DFT results

| crystal | space group | system | method | remark | result |
|---|---|---|---|---|---|
| SnGe4O9 | C2, no. 5 | neutral Ge self-interstitial, 28-atom cell, from the pure elements | DFT (PBEsol) | - | defect formation enthalpy ΔHf 1.4 eV |
| SrPdBi2O6 | R3, no. 146 | Te substituting for Bi (site 2 of 2), 1 in 8 | DSH | doubtful: the cells may differ in a second way, such as a distortion that only some of them made, so their differences needn't come from the stated change | computed largest energy gap near the Fermi level 1.600 eV; computed gap between the highest occupied and lowest unoccupied levels 0.000 eV |
| ScAl3N4 | P3m1 | Si substituting for Al (site 4 of 6), 1 in 18 | HSE06 hybrid DFT | doubtful: it includes the strain energy of another functional's geometry | energy of substitution 2.1 eV |
| HfTa2Mn3(110) slab | P4/mmm, no. 123 | 4.3 Å film | r2SCAN+rVV10 | doubtful: it includes the strain energy of another functional's geometry | surface formation energy 2.6 J/m² |
| In2ZrF6 | C2/m, no. 12 | - | DFT (PBEsol) | doubtful | c-axis lattice parameter 6.858 Å |
| AuCu2AlS4 | I-42m, no. 121 | - | r2SCAN meta-GGA | - | density of states within about 0.4 eV of the Fermi energy 0.597 states/eV per atom |
| Fe4Co8Si3Ge | Pm-3m, no. 221 | - | PET-OMat-S (machine-learned potential) | - | Voigt–Reuss–Hill shear modulus 65.68 GPa; isotropic Young's modulus in the Voigt–Reuss–Hill (VRH) scheme 175.9 GPa; highest phonon frequency at q = 0 for the cell used in the calculation 325.1 cm^-1; alloy formation enthalpy from the Fm-3m parent compounds FeCo2Ge and FeCo2Si 0.740 meV/atom; νH 0.339; vL (polycrystal) 5.861 km/s |
| PdIn2 | - | (111) slab, about 7 Å thick | r2SCAN meta-GGA | - | work function φ 4.2 eV |
| SrCoAsO6 | P312, no. 149 | - | r2SCAN meta-GGA | - | computed gap between the highest occupied and lowest unoccupied levels 0.179 eV |
| SiSe2 | P21/c | Cl substituting for Se (site 3 of 4), 1 in 32 | r2SCAN+D3(BJ) | - | net spin magnetic moment per cell 1 μ_B; largest on-site spin moment 0.295 μ_B |
| TaTiMo2Al12 | Fmmm, no. 69 | Si substituting for Al (next to 8 Al and 4 Mo), 1 in 24 | r2SCAN meta-GGA | - | lattice parameter a 7.611 Å; cell parameter along the b axis 7.591 Å; c-axis lattice parameter 16.79 Å; average nearest-neighbor distance at the 12-coordinate dopant site 2.731 Å; relative change in volume per atom -0.165 % |
| ordered CdSe0.25Te0.75 | Pc, no. 7 | neutral Te monovacancy (site 2 of 3), 32-atom cell | GW (G₀W₀@PBEsol) | doubtful: the step to a band edge, which was taken from another method's bands, may not hold here | computed largest energy gap near the Fermi level 1.359 eV; computed gap between the highest occupied and lowest unoccupied levels 1.359 eV |
| Mg5ZnS5Se | R3, no. 146 | - | HSE06 hybrid DFT | - | density 2.597 g/cm^3; average distance from each atom to its closest neighbor 2.420 Å; lattice parameter a 6.975 Å; c-axis lattice parameter 19.40 Å; average bond length from Zn to its 4 closest atoms 2.379 Å; average bond length from Mg to its 4 closest atoms 2.470 Å |
| RbMg4Sb3 | R-3m, no. 166 | neutral Sb monovacancy (4-fold site), 32-atom cell, from the pure elements | PET-OMat-S (machine-learned potential) | - | defect formation enthalpy ΔHf 2.2 eV |
| ordered Ge0.2Si0.8(001) slab | I4_1/amd, no. 141 | 13.7 Å film, hydrogen-capped | DFT (PBEsol) | - | ionisation energy 4.8 eV |
| Ge2Si3C3 | Pm, no. 6 | Al substituting for C (site 1 of 3), 1 in 12 | DFT-LDA | doubtful: it includes the strain energy of another functional's geometry | energy of substitution 1.3 eV |